DFT results

Mo [Im-3m], cleavage through a sheet of Nb on Mo sites in the (100) plane, 2.52 Nb per nm² or 1 per 4 primitive cells of the plane, neutral cell, cut between atomic planes 1.58 Å apart by RPBE on rescaled r2SCAN geometries (remark: not checked against measurements; may be of another magnetic state) → relaxed work of separation W_sep (both surfaces combined) 5.93 J m⁻²
W in place of an interfacial Al atom in the Al3Sc(111)/Ru(0001) coincidence cell, one impurity atom per 0.87 nm², near-coincidence match of 3:13 surface cells, in-plane rotation 16.1°, misfit accommodated by straining the ruthenium 2.7% and 2.7% by RPBE (remark: the same calculation in r2SCAN missed its lab check; an idealized interface, with no sites tried inside the Ru; the conductor would break within itself first) → Rice-Wang change in work of separation per solute atom, solute on the Al3Sc fracture surface (negative if embrittling) 0.31 eV
α-germanium, complex formed by a substitutional B atom and an O interstitial, at the measured lattice, charge -1, C1 but nearly Cs symmetry, local vibrational mode: the 3rd highest of 5, mainly a stretch of Ge-B by r2SCAN meta-GGA → Δω_harm (¹¹B→¹⁰B at defect B) 24.1 cm⁻¹, harmonic ¹⁶O → ¹⁸O isotope shift for the defect O atom -0.6 cm⁻¹
amorphous In-Ga-O with In:Ga = 2:1, O atom (bonded to 4 In at 2.09 to 2.46 Å), pristine structure from quench run 6 by HSE06 on r2SCAN geometries (remark: such values missed their lab check; a learned potential made the glass) → ¹⁷O quadrupolar coupling constant C_Q -2.99 MHz